- Cu2CdGeSe4 (Pmn21): r²SCAN with HSE06 band edges p-type Fermi-level pinning energy relative to the valence band maximum 0.11 eV, n-type doping limit (E_CBM − E_F) 0.25 eV
- InMg2AgSe4 (I-42m): r²SCAN+rVV10 with HSE06 band edges p-type Fermi-level pinning energy relative to the valence band maximum 0.84 eV, n-type doping limit (E_CBM − E_F) 0.30 eV
- AgCuHgSiSe4 (I-4): r²SCAN with HSE06 band edges (remark: only lower bounds) p-type Fermi-level pinning energy relative to the valence band maximum 0.46 eV, n-type doping limit (E_CBM − E_F) 0.07 eV
- MgCaSrSbAs (Cmc2_1): r²SCAN+rVV10 with HSE06 band edges p-type Fermi-level pinning energy relative to the valence band maximum 0.16 eV, n-type doping limit (E_CBM − E_F) -0.28 eV
- 15R-SiC (R3m): r²SCAN with HSE06 band edges p-type Fermi-level pinning energy relative to the valence band maximum -0.66 eV, n-type doping limit (E_CBM − E_F) -1.64 eV
- Sr2CoTaO6 (Fm-3m): r²SCAN with HSE06 band edges p-type Fermi-level pinning energy relative to the valence band maximum 1.61 eV, n-type doping limit (E_CBM − E_F) 0.79 eV
- rock-salt SrO (Fm-3m): r²SCAN with HSE06 band edges (remark: only lower bounds) p-type Fermi-level pinning energy relative to the valence band maximum 0.15 eV, n-type doping limit (E_CBM − E_F) -0.43 eV
- cubic perovskite ZrBaO3: r²SCAN with HSE06 band edges p-type Fermi-level pinning energy relative to the valence band maximum 0.85 eV, n-type doping limit (E_CBM − E_F) -0.66 eV